When rhombohedral Ga4InP2As3 (space group R3m, rhombohedral) (pressure: 2 GPa) is calculated with GGA-PBEsol, the lowest zone-centre optic mode frequency (negative when imaginary) is 40.08 cm⁻¹.
When tetragonal AgZr2As4 (space group P-4m2, tetragonal) is calculated with PET-OMat-S (machine-learned potential), the lowest zone-centre optic mode frequency (negative when imaginary) is 57.66 cm⁻¹.